DD-r2SCAN gives Sc on the Zr site complexed with Nb on the Zr site in baddeleyite (ZrO2) (ground-state structure at each charge state q) (remark: not checked against measurements) a relaxation volume ΔV_rel of the -1 charge state, Fermi energy at the valence band edge of -0.9 Å³ and a V_rel (q = -1, E_F = CBM) of -1.2 Å³.
r²SCAN gives the H interstitial complexed with Y on the Zr site in zircon (ZrSiO4) (ground-state structure at each charge state q) (remark: the pair may not be bound; not checked against measurements) a relaxation volume ΔV_rel of the -2 charge state, Fermi energy at the valence band edge of 11.6 Å³, a V_rel (q = -2, E_F = CBM) of 2.8 Å³, a change in formation energy per unit tensile biaxial strain in the (001) plane for charge state -2 with the Fermi level at the valence band maximum of -130 meV/%, a rate of change of the formation energy with uniaxial-stress tensile strain along [100], q = -2, Fermi energy at the valence band edge, lowest value over orientations of -88 meV/% and a strain coefficient of the formation energy (tension positive) for uniaxial loading along [100] with free lateral relaxation, most positive over orientations, charge -2, Fermi level at E_V of -36 meV/%.
HSE06 gives Ga on Zn's site next to Na on Zn's site in wurtzite ZnO (P63mc) (in its lowest form at each charge) (remark: not checked against measurements) a relaxation volume ΔV_rel of the 0 charge state of 4.4 Å³, a formation energy sensitivity to equibiaxial tensile strain in the (001) plane for the defect with charge 0, ∂E_form/∂ε of -61 meV/%, a minimum ∂E_form/∂ε over orientations, uniaxial tension along [100] with lateral relaxation, charge state 0 of -24 meV/% and a maximum ∂E_form/∂ε over orientations, uniaxial tension along [100] with lateral relaxation, charge state 0 of -13 meV/%.
r²SCAN gives In on the Ga site complexed with F on the N site in GaN (ground-state structure at each charge state q) (remark: not checked against measurements) a relaxation volume ΔV_rel of the +2 charge state, Fermi energy at the valence band edge of 13.5 Å³, a V_rel (q = +2, E_F = CBM) of 24.9 Å³, a change in formation energy per unit tensile biaxial strain in the (001) plane for charge state +2 with the Fermi level at the valence band maximum of -315 meV/%, a rate of change of the formation energy with uniaxial-stress tensile strain along [100], q = +2, Fermi energy at the valence band edge, lowest value over orientations of -121 meV/% and a strain coefficient of the formation energy (tension positive) for uniaxial loading along [100] with free lateral relaxation, most positive over orientations, charge +2, Fermi level at E_V of -99 meV/%.
HSE06 predicts that Si on Ga's site next to Te on P's site in zinc-blende GaP (F-43m) (in its lowest form at each charge) (remark: not checked against measurements) has a relaxation volume ΔV_rel of the 0 charge state of 12.0 Å³, a formation energy sensitivity to equibiaxial tensile strain in the (001) plane for the defect with charge 0, ∂E_form/∂ε of -75 meV/%, a minimum ∂E_form/∂ε over orientations, uniaxial tension along [110] with lateral relaxation, charge state 0 of -50 meV/% and a maximum ∂E_form/∂ε over orientations, uniaxial tension along [110] with lateral relaxation, charge state 0 of -24 meV/%.
r²SCAN predicts that N hopping between interstitial positions in NbAl3 (I4/mmm) (N adjacent to 4 Al at the highest saddle for diffusion parallel to the (001) plane) (remark: rough, from a coarse k-mesh) has a relaxation volume of 9.0 Å³.
HSE06 gives an O vacancy defect complexed with Ga on the Al site in theta-Al2O3 (C2/m) (ground-state structure at each charge state q) (remark: not checked against measurements) a relaxation volume ΔV_rel of the -1 charge state, Fermi energy at the valence band edge of 2.8 Å³ and a V_rel (q = -1, E_F = CBM) of -4.5 Å³.
DD-r2SCAN gives Sr on the Hf site complexed with C on the O site in monoclinic HfO2 (P21/c) (ground-state structure at each charge state q) (remark: not checked against measurements) a relaxation volume ΔV_rel of the -1 charge state, Fermi energy at the valence band edge of 17.8 Å³ and a V_rel (q = -1, E_F = CBM) of 16.5 Å³.
HSE06 gives the H interstitial complexed with a Si-on-C antisite in 4H-SiC (P63mc) (ground-state structure at each charge state q) (remark: not checked against measurements) a relaxation volume ΔV_rel of the -1 charge state, Fermi energy at the valence band edge of 18.1 Å³, a V_rel (q = -1, E_F = CBM) of 17.8 Å³, a change in formation energy per unit tensile biaxial strain in the (001) plane for charge state -1 with the Fermi level at the valence band maximum of -418 meV/%, a rate of change of the formation energy with uniaxial-stress tensile strain along [100], q = -1, Fermi energy at the valence band edge, lowest value over orientations of -168 meV/% and a strain coefficient of the formation energy (tension positive) for uniaxial loading along [100] with free lateral relaxation, most positive over orientations, charge -1, Fermi level at E_V of -164 meV/%.
HSE06 gives La on the Hf site complexed with F on the O site in hafnon (HfSiO4) (ground-state structure at each charge state q) (remark: not checked against measurements) a relaxation volume ΔV_rel of the +1 charge state, Fermi energy at the valence band edge of 18.4 Å³ and a V_rel (q = +1, E_F = CBM) of 22.4 Å³.
HSE06 predicts that the Ir interstitial in GaAs (ground-state structure at each charge state q) has a relaxation volume ΔV_rel of the 0 charge state of 18.1 Å³, a lower bound over defect orientations of the formation energy change per unit tensile biaxial strain in the (001) plane, defect charge 0 of -115 meV/%, a maximum dE_f/dε over defect orientations for biaxial tensile strain in the (001) plane, charge state 0 of -77 meV/%, a minimum ∂E_form/∂ε over orientations, uniaxial tension along [110] with lateral relaxation, charge state 0 of -71 meV/% and a maximum ∂E_form/∂ε over orientations, uniaxial tension along [110] with lateral relaxation, charge state 0 of -21 meV/%.
HSEsol predicts that Ca on La's site next to Hf on Al's site in rhombohedral LaAlO3 (R-3c) (in its lowest form at each charge) (remark: rough, as the host's stress is far from linear; not checked against measurements) has a relaxation volume ΔV_rel of the +1 charge state, Fermi energy at the valence band edge of 13.8 Å³ and a V_rel (q = +1, E_F = CBM) of 12.0 Å³.